Crystal; Space group; System; expt.; Functional; Result
kesterite Cu2ZnSnSe4; I-4; +1% biaxial strain in the (001) plane; unstrained Cu2ZnSnSe4 (tetragonal, I-4): a = 5.694 Å, density = 5.68 g/cm³; r²SCAN; "unit-cell edge length a 5.756 Å; c 11.24 Å; theoretical density 5.591 g/cm^3; mean nearest-neighbour distance 2.447 Å; shortest Cu nearest-neighbour distance 2.418 Å; d_max from Cu to its first coordination shell 2.424 Å"
Ga2In2AsP3; R3m; at a pressure of 1 GPa; -; r²SCAN; "unit-cell edge length a 4.018 Å; c 40.30 Å; theoretical density 4.746 g/cm^3; mean nearest-neighbour distance 2.377 Å; shortest P nearest-neighbour distance 2.186 Å; d_max from P to its first coordination shell 2.450 Å"